Simulation summary

At the PBEsol ΔSCF on r2SCAN+rVV10 geometries level, a Cl atom (bonded to 2 Hf of the surface) of reacted Si2Cl6 (split into Cl5FSi2 (with F from the slab, on Hf) and Cl (on Hf)) on amorphous HfO<sub>2</sub> with 6.7 F atoms/nm² (surface coverage 0.84 nm⁻²) (remark: not checked against measurements; one small patch, and a learned potential made the glass; the surface is metastable, as it has a lower form; other products may be lower) shows a core-level Cl 2p3/2 binding-energy shift (relative to Cl bonded to Si in gaseous Si2Cl6) of -1.86 eV.